Calculated properties

Within WC, CdMgZnSSe2 in Cc is found to have an average electron effective mass of 0.14 m_e.

Ti3Te in Cmcm was studied in OFR2, where its heat of formation equals -0.34 eV per atom.